Simulation summary

At the r2SCAN+rVV10 level, Ge2 Sc2 Te5 in P-3m1, no. 164 shows a lowest zone-centre optic mode frequency (negative when imaginary) of -28.95 1/cm.